Computed values

At the r2SCAN+D3 level, a-As20Ge19Se40.9S20.1 (remark: a learned potential made the glass) shows a formation energy per atom (ΔE_f) of -0.141 eV/atom.
At the r2SCAN+rVV10 level, amorphous 77ZrO2–5GeO2–18TeO2 (mol%) (remark: a learned potential made the glass) shows a material density of 5.336 g/cm³, a Young's modulus E of 101 GPa, a mean cation coordination number of 5.89, a bond length averaged over all bonds of 2.093 Å and a formation energy per atom (E_form) of -3.09 eV/atom.
At the r2SCAN+rVV10 level, amorphous 71HfO2–16SiO2–13ZrO2 (mol%) (remark: a learned potential made the glass) shows a material density of 7.645 g/cm³, a Young's modulus E of 120 GPa, a mean cation coordination number of 5.91, a bond length averaged over all bonds of 2.054 Å and a formation energy per atom (E_form) of -3.57 eV/atom.
According to a learned potential, a-Si0.69Mg0.19Ta0.12O1.36N0.34 has a mass density ρ_m of 3.323 g/cm³, an atomic number density of 74.81 atoms/nm³ and a mean cation coordination number of 4.273.